DFT results

According to PET-OMat-S (machine-learned potential), Ga3BN3P (Cm) (at 6 GPa) has a volume per atom of 12 A^3/atom.
According to WC, Fe2InSi (P4/mmm) (on the lattice of Fe2AlSi) has a magnetization M of 0.1 μ_B/atom.
At the PBEsol+SOC level, ordered Fe5Sn0.5Si0.5 (C2/m) shows a DOS near EF (about ±0.4 eV) of 0.850 states/eV per atom, a largest on-site spin moment of 2.441 Bohr magnetons and a largest magnitude of the atomic orbital moment μL of 0.065 Bohr magnetons.
According to HSE06, Cs2InBiBr6 (Fm-3m) (+2% biaxial strain in the (001) plane, other dimensions held) has a mean nearest-neighbour distance of 3.170 Å, a shortest center-to-vertex distance in the Bi coordination polyhedron of 2.858 Å and a first-shell Bi bond distance (max.) of 2.878 Å.
At the HSE06+D3 level, In4Ga2Se5S (P3m1) (at 4 GPa) shows a theoretical bandgap of 1.3 eV.
According to r²SCAN, Ca3Ga3Si2SbO14 (P321) has a theoretical bandgap of 4.3 eV.
At the HSE06 level, CsInMo2O8 (P-3m1) shows a theoretical bandgap of 5.9 eV.
According to HSE06, CaPbTeO6 (P312) (on the lattice of SrPbTeO6) has a theoretical bandgap of 3.3 eV.
At the LDA level, WCl6 (R-3) (at 6 GPa) shows a theoretical bandgap of 1.2 eV.
According to PBEsol, lithium aluminum selenide (LiAlSe2) (I4/mcm) has a lowest optical-branch frequency at the BZ center (negative for an imaginary mode) of -108.0 cm-1.
At the PET-OMat-S (machine-learned potential) level, LaCoGe6 (P4/mmm) (remark: doubtful: the cell is unstable against strain in DFT) shows a bulk modulus B of 76 GPa.
At the r²SCAN level, Hf2Ti4NiSb (Pm) (+0.8% biaxial strain in the (100) plane) shows a first-shell Ti bond distance (max.) of 3.252 Å and a strain along the (100) plane normal of -0.526 %.